First-principles data

* WMoSeTe3, sheet: WC (remark: doubtful) CBM depth below vacuum 4.03 eV
* AsSeCl (No. 186), 2D sheet, 1-layer-thick film: HSE06+D3(BJ) theoretical band-gap energy 2.15 eV
* Cu2PS4 (I-42m), Sb substituting for P, 1 in 8: r2SCAN+D3(BJ)+SOC density of electronic states g(E) within roughly 0.4 eV on either side of the Fermi level 0.694 states/eV per atom
* TiPt3S3Se5 (No. 8), neutral Se vacancy defect (site 5 of 5), 24-atom supercell, referenced to the pure elements: r2SCAN+D3(BJ)-ATM+SOC (remark: doubtful: it includes the strain energy of another functional's geometry) defect formation energy 1.98 eV
* La8As3P3N (No. 166): mTASK density of electronic states g(E) within roughly 0.4 eV on either side of the Fermi level 0.475 states/eV per atom
* Rb2CdSnTe4 (No. 121), neutral Cd vacancy defect, 32-atom supercell, referenced to the pure elements: r2SCAN+rVV10 defect formation energy 3.15 eV
* RbLiBr2 (P4/nmm), (100) surface, 10.0 Å film: DFT-HSE06 surface formation energy 0.14 J/m2
* Hf2TiN2O3 (Amm2), neutral Hf vacancy (site 1 of 3), 48-atom cell: DFT-PBEsol (remark: doubtful: two programs disagree under PBEsol) total magnetization of the cell 4 μB, largest on-site spin moment 1.023 μB
* Co5Pt2 (No. 12), (001) slab, t_film = 11.4 Å: DFT-r2SCAN workfunction 4.57 eV
* Li2RaGeTeSe3 (No. 8): DFT-PBEsol enthalpy of formation -1.04 eV per atom
* Pb2Sn2Te3Se (No. 8): SOGGA11 (remark: doubtful: it includes the strain energy of another functional's geometry) enthalpy of mixing ΔH_mix from the P21/m end members PbSnSe2 and PbSnTe2 69.85 meV/atom
* Sc4TiSb5 (I4/mmm), (100) surface, 8.1 Å film: r2SCAN+D3(BJ)-ATM+SOC workfunction 4.14 eV
* MoNi5 (F-43m), Pb substituting for Mo, 1 in 4: DFT-r2SCAN a 6.535 Å, mean dopant-site bond length (CN = 16) 2.810 Å, relative variation of the volume per atom 3.051 %
* Pd2Ni3GeSi3 (Amm2), (010) surface, 21.5 Å film: DFT-PBEsol surface formation energy 1.78 J/m2
* ScFeIrRh (No. 216), (110) slab, t_film = 8.7 Å: DFT-r2SCAN workfunction 4.29 eV
* Ga7P2As2Sb3 (No. 8), neutral Sb antisite on the P site (site 2 of 2), 28 atoms per supercell: evGW0@r2SCAN theoretical max. energy gap near E_F 0.897 eV, theoretical E_gap (HOMO-LUMO) 0.897 eV
* WSi (P4/nmm), (001) surface, 11.2 Å film: HISS theoretical band-gap energy 0.00 eV
* LaAg2Al3 (No. 191): DFT-HSE06 density of electronic states g(E) within roughly 0.4 eV on either side of the Fermi level 0.227 states/eV per atom
* Fr2BiF6 (No. 164), (10-11) slab, t_film = 7.6 Å: DFT-PBEsol workfunction 6.15 eV
* Ba3Ag8Ga3 (P-1), Ca substituting for Ba (17-fold site), 1 in 6: DFT-PBEsol density of electronic states g(E) within roughly 0.4 eV on either side of the Fermi level 0.466 states/eV per atom
* MgNb2Ir2 (No. 127): PET-OMat-S (machine-learned potential) G_VRH 44.25 GPa, modulus of elasticity (Hill average) 122.9 GPa, elastic stiffness constant C11 201.0 GPa, elastic stiffness constant C12 180.2 GPa, elastic stiffness constant C13 149.6 GPa, elastic stiffness constant C33 309.4 GPa
* Sc4ZrTaCo6 (No. 139): DFT-HSE06 average volume per atom 16.2 Å3/atom
* MoWO3 (No. 161): PBEsol+DMFT largest persistent d-electron local moment in the paramagnet 0.000 μB, largest instantaneous d-shell moment m_inst 1.591 μB, mass enhancement m*/m 1.065
* Hf3NbC2Si2 (No. 156): DFT-r2SCAN a 3.250 Å, length of lattice vector c 13.14 Å, crystallographic density D_x 9.791 g/cm3, mean nearest-neighbour (NN) spacing 2.378 Å, closest atom–atom distance 2.238 Å